Relaxed structures from a DFT study of dicobalt hexacarbonyl tert-butylacetylene adsorbed on fluorinated bixbyite In2O3(111), with 3.4 bridging F per nm²

They can include metastable forms and reference structures, such as a clean host or a free molecule. Learned potentials proposed many of the starting structures, and made any amorphous part.

A slab (C12Co2F12H10In48O72), relaxed in r2SCAN+rVV10 with the first 43 atoms held:
156
Lattice="14.3236 0 0 -7.1618 12.4046 0 0 0 33" pbc="T T F"
F 4.151 0.143 5.001
F 12.12 3.526 5
F 5.206 8.733 5
F -0.077 6.39 5.285
F 1.662 9.144 5.285
F -1.592 9.274 5.285
O 3.451 6.006 5.653
O -3.689 6.41 5.653
O 0.231 12.391 5.653
O 8.844 3.03 5.839
O 5.36 3.228 5.839
O 7.274 6.145 5.839
O 10.521 0.148 5.889
O 2.026 3.216 5.889
O 8.93 9.039 5.889
In -1.907 5.341 6.19
In 3.485 8.084 6.189
In -1.586 11.382 6.19
In 3.672 1.929 6.34
In 7.034 1.99 6.258
In 10.812 2.217 6.339
In 9.079 5.097 6.258
In 5.365 5.315 6.258
In 6.994 8.256 6.339
In -0.003 8.269 6.433
In 1.715 5.209 6.535
In -3.512 8.311 6.535
In 1.789 11.287 6.535
In 0.351 2.24 6.654
In -5.401 10.977 6.654
In 5.042 11.591 6.654
O 1.878 0.639 6.799
O 12.827 1.309 6.797
O 6.772 10.455 6.797
O -0.246 4.362 7.107
O 3.502 10.012 7.106
O -3.265 10.432 7.107
O 5.278 0.785 7.202
O 11.001 4.179 7.202
O 5.2 7.438 7.201
O -1.668 7.31 7.318
O 1.661 7.307 7.317
O -0.001 10.191 7.318
O 7.313 2.251 8.327
O 5.454 4.944 8.326
O 8.721 5.212 8.33
O 10.553 1.847 8.535
O 3.48 2.336 8.535
O 7.447 8.217 8.533
O 1.93 4.872 8.707
O -3.91 8.288 8.708
O 1.97 11.644 8.707
O 0.294 2.021 8.835
O -5.56 11.134 8.832
O 5.257 11.651 8.834
In 2.059 0.863 9.149
In 6.88 10.185 9.141
In 5.42 1.29 9.209
In 12.538 1.352 9.153
In 10.496 4.054 9.209
In 5.564 7.065 9.204
In -0.001 4.141 9.316
In -3.579 10.328 9.313
In 3.565 10.335 9.316
In 7.161 4.134 9.37
In 8.756 1.207 9.46
In 3.826 4.212 9.453
In 1.779 6.923 9.47
In 8.899 6.984 9.464
In -2.059 7.396 9.475
In 0.275 10.491 9.477
O -0.295 6.251 9.804
O 1.894 9.019 9.798
O -1.605 9.53 9.789
O -1.927 3.396 9.931
O 5.181 9.045 9.913
O -3.26 12.368 9.926
O 6.877 0.055 10.122
O 10.841 5.937 10.133
O 3.759 6.411 10.104
O 5.602 3.043 10.386
O 8.888 3.335 10.382
O 6.993 6.036 10.377
O 1.66 0.948 11.291
O 12.654 0.956 11.299
O 7.169 10.471 11.29
O 9.127 0.853 11.458
O 0.255 3.928 11.52
O 3.332 4.066 11.453
O 9.019 7.481 11.468
O -3.885 10.211 11.524
O 3.618 10.662 11.526
O 1.496 6.96 11.842
O -1.872 7.632 11.84
O 0.382 10.233 11.794
In -0.349 6.036 12
In 2.099 9.081 12.004
In -1.748 9.695 11.976
In -1.703 3.062 12.098
In 5.371 9.408 12.068
In -3.654 12.34 12.092
In 7.158 12.396 12.165
In 7.336 0.018 12.319
In 3.504 6.033 12.285
In 10.646 6.348 12.328
In 10.842 0.19 12.438
In 1.898 2.896 12.42
In 8.962 2.958 12.46
In 5.239 3.162 12.474
In 7.286 6.284 12.451
In 8.741 9.297 12.451
O 3.829 8.103 12.667
O -2.024 5.056 12.752
O -1.769 11.626 12.754
O 7.058 2.12 12.88
O 8.962 5.055 12.885
O 5.466 5.243 12.878
O 3.671 1.827 12.991
O 10.896 2.263 13.006
O 6.912 8.306 13.029
F 0.061 1.871 13.325
F -5.576 11.396 13.334
F 5.5 11.494 13.32
F 2.199 4.684 13.632
F -4.169 8.125 13.663
F 1.968 11.989 13.664
H 4.972 7.461 14.488
O 1.651 9.237 14.483
O 0.737 6.399 15.328
C 2.42 9.097 15.336
O 4.432 3.825 15.496
C 4.635 7.44 15.512
C 1.792 6.337 15.766
C 4.014 4.807 15.906
H 7.479 8.039 15.876
H 6.965 5.561 16.326
O 5.227 11.181 16.347
C 4.626 10.213 16.423
Co 3.405 6.327 16.53
Co 3.647 8.76 16.548
C 5.055 7.378 16.777
C 7.358 8.217 16.947
H 7.057 9.255 17.092
C 6.839 5.809 17.383
H 8.325 8.076 17.434
C 6.33 7.249 17.555
H 6.147 5.091 17.827
H 7.807 5.703 17.877
C 3.086 5.919 18.24
C 3.015 8.969 18.201
C 6.13 7.56 19.036
H 5.787 8.587 19.173
O 2.901 5.632 19.33
O 2.603 9.079 19.26
H 5.396 6.89 19.487
H 7.072 7.441 19.574

A slab (C12Co2F12H10In48O72), relaxed in r2SCAN+rVV10 with the first 43 atoms held:
156
Lattice="14.3236 0 0 -7.1618 12.4046 0 0 0 33" pbc="T T F"
F 4.151 0.143 5.001
F 12.12 3.526 5
F 5.206 8.733 5
F -0.077 6.39 5.285
F 1.662 9.144 5.285
F -1.592 9.274 5.285
O 3.451 6.006 5.653
O -3.689 6.41 5.653
O 0.231 12.391 5.653
O 8.844 3.03 5.839
O 5.36 3.228 5.839
O 7.274 6.145 5.839
O 10.521 0.148 5.889
O 2.026 3.216 5.889
O 8.93 9.039 5.889
In -1.907 5.341 6.19
In 3.485 8.084 6.189
In -1.586 11.382 6.19
In 3.672 1.929 6.34
In 7.034 1.99 6.258
In 10.812 2.217 6.339
In 9.079 5.097 6.258
In 5.365 5.315 6.258
In 6.994 8.256 6.339
In -0.003 8.269 6.433
In 1.715 5.209 6.535
In -3.512 8.311 6.535
In 1.789 11.287 6.535
In 0.351 2.24 6.654
In -5.401 10.977 6.654
In 5.042 11.591 6.654
O 1.878 0.639 6.799
O 12.827 1.309 6.797
O 6.772 10.455 6.797
O -0.246 4.362 7.107
O 3.502 10.012 7.106
O -3.265 10.432 7.107
O 5.278 0.785 7.202
O 11.001 4.179 7.202
O 5.2 7.438 7.201
O -1.668 7.31 7.318
O 1.661 7.307 7.317
O -0.001 10.191 7.318
O 7.309 2.253 8.324
O 5.445 4.944 8.329
O 8.714 5.21 8.326
O 10.557 1.847 8.533
O 3.48 2.341 8.537
O 7.443 8.219 8.534
O 1.934 4.874 8.707
O -3.912 8.291 8.707
O 1.972 11.641 8.707
O 0.295 2.022 8.835
O -5.56 11.136 8.836
O 5.257 11.65 8.836
In 2.059 0.866 9.152
In 5.416 1.29 9.204
In 12.542 1.353 9.151
In 10.495 4.051 9.207
In 5.56 7.066 9.208
In 6.878 10.185 9.151
In 0.002 4.141 9.313
In -3.577 10.33 9.318
In 3.568 10.332 9.32
In 8.758 1.207 9.446
In 7.157 4.138 9.366
In 3.821 4.217 9.465
In 1.783 6.925 9.475
In 8.896 6.983 9.458
In -2.065 7.399 9.476
In 0.275 10.482 9.473
O -0.294 6.249 9.786
O 1.895 9.022 9.806
O -1.604 9.54 9.791
O -1.924 3.397 9.931
O 5.18 9.041 9.928
O -3.264 12.373 9.927
O 6.882 0.054 10.103
O 10.832 5.929 10.12
O 3.759 6.418 10.126
O 5.605 3.037 10.387
O 8.882 3.331 10.376
O 6.988 6.033 10.38
O 1.668 0.968 11.302
O 12.663 0.964 11.295
O 7.161 10.481 11.296
O 9.13 0.856 11.447
O 0.258 3.936 11.523
O 3.333 4.073 11.467
O 9.019 7.481 11.457
O -3.882 10.216 11.532
O 3.623 10.659 11.53
O 1.485 6.968 11.836
O -1.894 7.621 11.784
O 0.38 10.23 11.813
In -0.362 6.044 11.973
In 2.099 9.079 12.017
In -1.756 9.687 11.993
In -1.7 3.069 12.098
In 5.36 9.395 12.093
In -3.661 12.358 12.091
In 0.003 -0.001 12.17
In 7.334 0.016 12.273
In 3.504 6.044 12.322
In 10.639 6.347 12.314
In 10.858 0.197 12.42
In 8.736 9.297 12.439
In 1.899 2.924 12.452
In 8.963 2.958 12.452
In 5.241 3.164 12.46
In 7.279 6.285 12.457
O 3.806 8.114 12.737
O -1.771 11.66 12.721
O -2.025 5.061 12.754
O 7.06 2.108 12.912
O 8.957 5.051 12.876
O 5.468 5.229 12.885
O 3.673 1.845 13.022
O 10.895 2.266 12.999
O 6.917 8.306 13.009
F 0.063 1.885 13.331
F -5.568 11.402 13.332
F 5.502 11.524 13.332
F 1.984 11.987 13.637
F 2.2 4.741 13.656
F -4.197 8.111 13.66
O -1.583 9.142 14.442
O 1.481 9.267 14.612
H 6.785 0.707 14.929
C -1.635 9.934 15.283
C 1.22 10.046 15.419
O 3.093 0.118 15.788
C 6.772 0.1 15.826
C -3.108 11.996 16.105
O 10.406 0.386 16.316
Co -1.617 11.166 16.526
C 2.289 12.189 16.477
Co 0.822 11.241 16.663
H 5.493 2.608 16.805
H 8.059 2.53 17.129
C 6.684 0.24 17.156
C 5.39 2.214 17.818
H 4.452 1.66 17.88
C 7.873 2.153 18.137
C -2.027 10.382 18.082
C 6.584 1.32 18.19
C 1.066 10.449 18.248
H 8.734 1.561 18.451
H 5.332 3.055 18.512
H 7.784 3.006 18.812
O -2.28 9.867 19.068
O 1.209 9.945 19.261
C 6.391 0.76 19.596
H 5.455 0.204 19.674
H 7.211 0.096 19.874
H 6.357 1.576 20.32

A slab (C12Co2F12H10In48O72), relaxed in r2SCAN+rVV10 with the first 43 atoms held:
156
Lattice="14.3236 0 0 -7.1618 12.4046 0 0 0 33" pbc="T T F"
F 4.151 0.143 5.001
F 12.12 3.526 5
F 5.206 8.733 5
F -0.077 6.39 5.285
F 1.662 9.144 5.285
F -1.592 9.274 5.285
O 3.451 6.006 5.653
O -3.689 6.41 5.653
O 0.231 12.391 5.653
O 8.844 3.03 5.839
O 5.36 3.228 5.839
O 7.274 6.145 5.839
O 10.521 0.148 5.889
O 2.026 3.216 5.889
O 8.93 9.039 5.889
In -1.907 5.341 6.19
In 3.485 8.084 6.189
In -1.586 11.382 6.19
In 3.672 1.929 6.34
In 7.034 1.99 6.258
In 10.812 2.217 6.339
In 9.079 5.097 6.258
In 5.365 5.315 6.258
In 6.994 8.256 6.339
In -0.003 8.269 6.433
In 1.715 5.209 6.535
In -3.512 8.311 6.535
In 1.789 11.287 6.535
In 0.351 2.24 6.654
In -5.401 10.977 6.654
In 5.042 11.591 6.654
O 1.878 0.639 6.799
O 12.827 1.309 6.797
O 6.772 10.455 6.797
O -0.246 4.362 7.107
O 3.502 10.012 7.106
O -3.265 10.432 7.107
O 5.278 0.785 7.202
O 11.001 4.179 7.202
O 5.2 7.438 7.201
O -1.668 7.31 7.318
O 1.661 7.307 7.317
O -0.001 10.191 7.318
O 7.31 2.249 8.327
O 5.45 4.943 8.326
O 8.712 5.21 8.325
O 10.555 1.845 8.533
O 3.479 2.337 8.535
O 7.443 8.219 8.534
O 1.932 4.87 8.707
O -3.912 8.296 8.709
O 1.97 11.643 8.707
O 0.294 2.022 8.836
O -5.56 11.135 8.836
O 5.259 11.65 8.835
In 12.54 1.352 9.149
In 6.88 10.186 9.15
In 2.059 0.865 9.153
In 5.419 1.287 9.207
In 10.494 4.053 9.206
In 5.563 7.064 9.205
In 0 4.141 9.316
In -3.576 10.331 9.321
In 3.569 10.338 9.314
In 7.158 4.135 9.368
In 8.757 1.206 9.454
In 3.823 4.213 9.457
In 1.779 6.917 9.473
In 8.897 6.984 9.457
In -2.064 7.403 9.478
In 0.271 10.489 9.475
O -0.301 6.247 9.786
O 1.893 9.025 9.789
O -1.602 9.54 9.803
O -1.925 3.393 9.924
O 5.178 9.043 9.924
O -3.263 12.372 9.93
O 6.879 0.05 10.119
O 10.827 5.937 10.111
O 3.763 6.415 10.114
O 5.596 3.041 10.38
O 8.887 3.33 10.378
O 6.989 6.033 10.379
O 1.663 0.962 11.301
O 12.654 0.959 11.298
O 7.16 10.479 11.298
O 9.129 0.846 11.45
O 0.251 3.935 11.536
O 3.323 4.07 11.457
O 9.013 7.487 11.457
O -3.882 10.217 11.538
O 3.621 10.657 11.534
O 1.497 6.954 11.804
O -1.891 7.625 11.806
O 0.389 10.216 11.841
In -0.372 6.039 11.982
In 2.108 9.062 11.973
In -1.751 9.689 12.009
In -1.717 3.059 12.088
In 5.367 9.394 12.084
In -3.656 12.355 12.094
In 14.321 -0.001 12.169
In 7.332 0.026 12.309
In 3.508 6.037 12.305
In 10.628 6.343 12.306
In 10.84 0.19 12.437
In 1.897 2.92 12.446
In 8.74 9.298 12.448
In 8.961 2.96 12.458
In 5.237 3.163 12.459
In 7.273 6.286 12.458
O -2.065 5.04 12.71
O 3.814 8.107 12.727
O -1.768 11.651 12.736
O 7.055 2.124 12.874
O 8.947 5.054 12.877
O 5.462 5.232 12.88
O 3.665 1.842 13.017
O 10.888 2.255 13.013
O 6.917 8.308 13.021
F 0.065 1.876 13.34
F -5.58 11.403 13.342
F 5.493 11.52 13.341
F 2.245 4.727 13.68
F -4.184 8.108 13.663
F 1.943 12.027 13.676
O -0.072 6.374 14.422
H 1.422 8.567 14.539
O -1.517 9.178 14.56
H 2.858 9.627 14.587
C 1.945 9.341 15.114
H 1.31 10.223 15.185
C -0.076 6.454 15.569
H 2.825 6.808 15.736
C -1.242 9.14 15.675
H 4.182 7.937 15.8
C 3.283 7.607 16.324
C 2.325 8.796 16.492
H 3.915 10.236 16.76
C 1.102 8.359 17.245
Co 0.017 6.719 17.302
H 3.576 7.198 17.293
C 3.021 9.906 17.293
Co -0.74 9.041 17.364
H 2.369 10.771 17.422
C -0.402 10.734 17.677
C 1.205 5.516 17.778
O -0.193 11.838 17.877
O 1.971 4.734 18.098
C -1.418 5.993 18.087
H 3.32 9.543 18.277
C -2.209 8.858 18.378
C 0.6 8.161 18.471
O -2.337 5.537 18.584
O -3.128 8.744 19.043
H 0.856 8.217 19.517

A slab (C12Co2F12H10In48O72), relaxed in r2SCAN+rVV10 with the first 43 atoms held:
156
Lattice="14.3236 0 0 -7.1618 12.4046 0 0 0 33" pbc="T T F"
F 4.151 0.143 5.001
F 12.12 3.526 5
F 5.206 8.733 5
F -0.077 6.39 5.285
F 1.662 9.144 5.285
F -1.592 9.274 5.285
O 3.451 6.006 5.653
O -3.689 6.41 5.653
O 0.231 12.391 5.653
O 8.844 3.03 5.839
O 5.36 3.228 5.839
O 7.274 6.145 5.839
O 10.521 0.148 5.889
O 2.026 3.216 5.889
O 8.93 9.039 5.889
In -1.907 5.341 6.19
In 3.485 8.084 6.189
In -1.586 11.382 6.19
In 3.672 1.929 6.34
In 7.034 1.99 6.258
In 10.812 2.217 6.339
In 9.079 5.097 6.258
In 5.365 5.315 6.258
In 6.994 8.256 6.339
In -0.003 8.269 6.433
In 1.715 5.209 6.535
In -3.512 8.311 6.535
In 1.789 11.287 6.535
In 0.351 2.24 6.654
In -5.401 10.977 6.654
In 5.042 11.591 6.654
O 1.878 0.639 6.799
O 12.827 1.309 6.797
O 6.772 10.455 6.797
O -0.246 4.362 7.107
O 3.502 10.012 7.106
O -3.265 10.432 7.107
O 5.278 0.785 7.202
O 11.001 4.179 7.202
O 5.2 7.438 7.201
O -1.668 7.31 7.318
O 1.661 7.307 7.317
O -0.001 10.191 7.318
O 7.313 2.244 8.329
O 5.449 4.944 8.327
O 8.716 5.209 8.327
O 10.551 1.846 8.534
O 3.48 2.338 8.537
O 7.445 8.218 8.536
O 1.935 4.874 8.707
O -3.912 8.291 8.708
O 1.97 11.646 8.707
O 0.295 2.023 8.835
O -5.563 11.138 8.835
O 5.259 11.647 8.831
In 12.539 1.349 9.142
In 2.058 0.869 9.159
In 5.419 1.285 9.21
In 10.495 4.053 9.206
In 5.565 7.063 9.206
In 6.878 10.183 9.153
In 0.005 4.145 9.318
In -3.581 10.332 9.313
In 3.572 10.335 9.31
In 7.16 4.133 9.364
In 8.757 1.204 9.464
In 3.824 4.215 9.464
In 1.778 6.92 9.476
In 8.897 6.983 9.463
In -2.062 7.395 9.474
In 0.272 10.489 9.471
O -0.303 6.247 9.798
O 1.892 9.028 9.783
O -1.605 9.533 9.792
O -1.921 3.394 9.916
O 5.179 9.038 9.93
O -3.264 12.373 9.933
O 6.877 0.046 10.13
O 10.831 5.936 10.119
O 3.766 6.419 10.12
O 5.602 3.041 10.379
O 8.888 3.332 10.38
O 6.996 6.031 10.379
O 12.637 0.95 11.282
O 1.654 0.968 11.307
O 7.156 10.478 11.299
O 9.124 0.852 11.467
O 0.264 3.938 11.532
O 3.331 4.072 11.465
O 9.019 7.476 11.469
O -3.892 10.215 11.515
O 3.622 10.657 11.516
O 1.499 6.967 11.791
O -1.882 7.626 11.829
O 0.379 10.209 11.831
In -0.353 6.044 12.007
In 2.107 9.075 11.97
In -1.766 9.687 11.978
In -1.699 3.05 12.067
In 5.357 9.394 12.098
In -3.666 12.345 12.101
In 7.148 12.401 12.165
In 7.331 0.008 12.324
In 3.505 6.049 12.311
In 10.639 6.345 12.312
In 10.838 0.178 12.439
In 8.736 9.3 12.443
In 1.903 2.919 12.454
In 8.956 2.955 12.456
In 5.241 3.164 12.457
In 7.276 6.282 12.46
O -2.056 5.032 12.709
O 3.791 8.126 12.753
O -1.777 11.621 12.751
O 7.055 2.113 12.88
O 8.956 5.049 12.894
O 5.464 5.234 12.876
O 3.675 1.837 12.997
O 10.895 2.257 13.018
O 6.916 8.304 13.01
F -0.011 1.882 13.304
F -5.566 11.41 13.324
F 5.485 11.521 13.33
F 2.201 4.775 13.639
F -4.147 8.161 13.641
F 1.957 11.93 13.648
O -0.132 6.465 14.513
H 11.799 3.207 14.719
H 10.279 5.723 15.178
C -0.291 5.596 15.263
O 1.727 2.588 15.468
C 12.191 3.485 15.688
C 0.859 3.251 15.809
H -2.725 6.762 15.765
C 10.676 6.252 16.049
O 13.987 0.197 16.147
H 9.952 7.015 16.339
Co -0.476 4.284 16.369
C 13.429 1.071 16.624
H 9.249 3.964 16.65
C -2.412 4.253 16.748
C 10.907 5.268 17.206
Co 12.502 2.45 17.29
O 9.963 1.076 17.435
C 10.96 1.632 17.394
C 9.586 4.547 17.509
H 8.816 5.286 17.744
C 0.134 4.977 17.9
H -2.059 6.617 18.233
H 9.69 3.88 18.366
C -2.945 6.018 18.45
H -3.73 6.691 18.8
O 0.538 5.422 18.869
C -1.429 2.639 19.021
H -2.704 5.325 19.259
O -1.187 2.779 20.128

A slab (C12Co2F12H10In48O72), relaxed in r2SCAN+rVV10 with the first 43 atoms held:
156
Lattice="14.3236 0 0 -7.1618 12.4046 0 0 0 33" pbc="T T F"
F 4.151 0.143 5.001
F 12.12 3.526 5
F 5.206 8.733 5
F -0.077 6.39 5.285
F 1.662 9.144 5.285
F -1.592 9.274 5.285
O 3.451 6.006 5.653
O -3.689 6.41 5.653
O 0.231 12.391 5.653
O 8.844 3.03 5.839
O 5.36 3.228 5.839
O 7.274 6.145 5.839
O 10.521 0.148 5.889
O 2.026 3.216 5.889
O 8.93 9.039 5.889
In -1.907 5.341 6.19
In 3.485 8.084 6.189
In -1.586 11.382 6.19
In 3.672 1.929 6.34
In 7.034 1.99 6.258
In 10.812 2.217 6.339
In 9.079 5.097 6.258
In 5.365 5.315 6.258
In 6.994 8.256 6.339
In -0.003 8.269 6.433
In 1.715 5.209 6.535
In -3.512 8.311 6.535
In 1.789 11.287 6.535
In 0.351 2.24 6.654
In -5.401 10.977 6.654
In 5.042 11.591 6.654
O 1.878 0.639 6.799
O 12.827 1.309 6.797
O 6.772 10.455 6.797
O -0.246 4.362 7.107
O 3.502 10.012 7.106
O -3.265 10.432 7.107
O 5.278 0.785 7.202
O 11.001 4.179 7.202
O 5.2 7.438 7.201
O -1.668 7.31 7.318
O 1.661 7.307 7.317
O -0.001 10.191 7.318
O 7.309 2.248 8.33
O 5.448 4.948 8.331
O 8.715 5.211 8.329
O 10.551 1.843 8.533
O 3.481 2.343 8.536
O 7.445 8.217 8.538
O 1.938 4.874 8.706
O -3.915 8.288 8.709
O 1.967 11.642 8.708
O 0.295 2.022 8.832
O -5.562 11.139 8.832
O 5.257 11.649 8.831
In 12.539 1.35 9.142
In 6.878 10.185 9.149
In 2.062 0.869 9.153
In 5.42 1.29 9.21
In 10.491 4.05 9.205
In 5.566 7.063 9.211
In 0.005 4.141 9.308
In -3.581 10.333 9.311
In 3.57 10.334 9.31
In 7.157 4.138 9.373
In 8.754 1.202 9.462
In 3.826 4.216 9.47
In 1.784 6.921 9.472
In 8.894 6.982 9.472
In -2.062 7.397 9.47
In 0.267 10.486 9.474
O -0.293 6.249 9.789
O 1.891 9.024 9.792
O -1.609 9.535 9.793
O -1.924 3.396 9.915
O 5.177 9.04 9.924
O -3.261 12.376 9.929
O 6.877 0.045 10.127
O 10.836 5.931 10.12
O 3.761 6.423 10.129
O 5.599 3.042 10.388
O 8.884 3.323 10.374
O 6.996 6.035 10.393
O 1.663 0.97 11.299
O 12.653 0.957 11.285
O 7.157 10.487 11.29
O 9.123 0.846 11.464
O 0.26 3.929 11.512
O 3.331 4.079 11.471
O 9.026 7.476 11.478
O -3.896 10.224 11.506
O 3.625 10.66 11.515
O 1.488 6.966 11.83
O -1.879 7.617 11.802
O 0.368 10.201 11.827
In -0.35 6.036 11.979
In 2.103 9.083 11.98
In -1.78 9.678 11.987
In -1.693 3.047 12.064
In 5.354 9.397 12.089
In -3.66 12.352 12.096
In 14.321 0.001 12.159
In 3.502 6.048 12.326
In 10.649 6.347 12.305
In 0.166 12.403 12.321
In 10.838 0.177 12.442
In 1.901 2.922 12.444
In 8.947 2.945 12.448
In 8.734 9.307 12.433
In 5.244 3.166 12.474
In 7.28 6.283 12.487
O -2.022 5.041 12.725
O 3.786 8.128 12.749
O -1.782 11.617 12.751
O 7.052 2.1 12.877
O 8.971 5.042 12.864
O 5.461 5.238 12.876
O 3.669 1.841 13.012
O 10.897 2.256 12.992
O 6.912 8.315 12.986
F 0.049 1.886 13.328
F -5.568 11.414 13.326
F 5.493 11.534 13.328
F 2.171 4.744 13.648
F -4.09 8.214 13.607
F 1.948 11.905 13.628
H 10.999 3.988 14.349
H -0.395 4.202 15.046
O -1.557 7.419 15.028
C 10.978 4.204 15.401
O 8.282 6.916 15.385
H 12.888 1.88 15.62
C -2.344 6.803 15.595
O 7.164 3.986 15.671
C 9.278 6.528 15.795
C 8.195 3.853 16.149
C -0.196 4.32 16.115
O 9.964 0.76 16.319
H 0.79 3.902 16.327
H -0.164 5.386 16.344
Co 10.79 5.836 16.43
C 9.92 1.881 16.538
C 11.713 4.096 16.515
C -1.188 2.093 16.662
Co 9.826 3.605 16.83
H -0.174 1.737 16.852
C -1.265 3.601 16.953
H 12.454 1.535 17.305
C -3.367 6.407 18.113
C -1.018 3.853 18.438
C 9.698 3.668 18.609
H -0.043 3.457 18.73
H -1.03 4.921 18.662
H -1.779 3.365 19.049
O -3.255 6.767 19.191
O 9.633 3.715 19.748
